First-principles data

Formula; Space group; Theory; V/N [A^3/atom]
In₂Al₂PSb₃; P4̄m2, #115; PBEsol; 29.5